trigonal Mg6Pt2Ag in P-3m1 by EAM (force field) => lowest optical phonon at the zone centre (negative if imaginary) 52.91 cm⁻¹
tetragonal Hf4MoPd in P4/mmm by HSEsol => density of states within about 0.2 eV of the Fermi level 1.039 states/eV per atom
trigonal Sn3SeTe2 in P-3m1, Cl on the Se site, 1 in 4 by HSE06 hybrid DFT => calculated gap between filled and empty levels 0.000 eV
orthorhombic PdNiTe in Pnma, (010)-oriented surface, 3.7 Å film by r²SCAN+rVV10 => ionization energy 4.64 eV
hexagonal La3RhPt2In3 in P-62m by r²SCAN+SOC (remark: doubtful: it includes the strain energy of another functional's geometry) => formation energy -1.01 eV/atom
tetragonal Ba3Ti2O6 in I4/mmm, (101)-oriented surface, 7.8 Å film by SevenNet-l3i5 (machine-learned potential) => surface energy 0.55 J/m2
monoclinic RuCoNi in C2/m, (100)-oriented surface, 10.5 Å film by r2SCAN meta-GGA => net magnetic moment 0.93 μB/atom
trigonal BaSr2V3O9 in P-3m1 by r2SCAN meta-GGA (remark: doubtful: the cells may be in different spin or electronic states, so their differences needn't come from the stated change) => density 5.861 g/cm³, mean distance to the nearest neighbour 2.084 Å
rhombohedral Mg2IrInO6 in R3, Ru on the Ir site, 1 in 4 by TASK (remark: not the ground state) => net spin moment of the cell 9 μB, largest spin moment on one atom 2.159 μB
tetragonal NbMnRh6 in P4/mmm, neutral missing Mn atom, 32-atom cell by PBEsol+DMFT => largest lasting moment of a d shell in the paramagnet 3.730 μB, largest instantaneous moment of a d shell 3.881 μB
trigonal TaReSi in P31m, Ti on the Ta site, 1 in 9 by DFT (PBEsol) => density of states within about 0.4 eV of the Fermi level 0.541 states/eV per atom
orthorhombic YWC2 in Pnma by DFT (PBEsol) => density of states within about 0.4 eV of the Fermi level 0.320 states/eV per atom